Calculations on AgCd3 (No. 139) with r²SCAN yield a volume of 19.9 Å³/atom.
With vdW-DF3-opt2, we obtain for AsCl2La2 (No. 166) a volume of 29.3 Å³/atom.
Calculations on Cs2Cu5LiSe6 (No. 134) with PBEsol yield a volume of 22.4 Å³/atom.
Calculations on Hf2Si3 (Pmmn) with r2SCAN+rVV10 yield a volume of 16.4 Å³/atom.
With r²SCAN, we obtain for MoO4Pt2 (No. 13) a volume of 12.4 Å³/atom.
With r²SCAN, we obtain for B2BaC2 (No. 140) a volume of 13.3 Å³/atom.
With HSE06+D3, we obtain for Al2AsBi (No. 122) a volume of 25.9 Å³/atom.
With r²SCAN, we obtain for LaSb2Sc (No. 166) a volume of 30.1 Å³/atom.